First-principles data

hexagonal Zn2SbTe [P-6m2] / DFT (r2SCAN) / calculated density 6.836 g cm⁻³ / average nearest-neighbour interatomic distance 2.842 angstrom / lattice parameter along the a axis 3.898 angstrom / c-axis lattice parameter 7.018 angstrom / avg. NN distance at the Zn site (8 neighbors) 3.017 angstrom
Ca4PbO5 [I4/m] / hybrid DFT (HSE06) / calculated density 5.077 g cm⁻³ / lattice parameter along the a axis 7.732 angstrom / avg. NN distance at the Ca site (6 neighbors) 2.427 angstrom